Mn2Co3Ge in P-3m1, Sb substituting for Ge, 1 in 6 by MACE-MPA-0 (machine-learned potential) => substitution energy 0.66 eV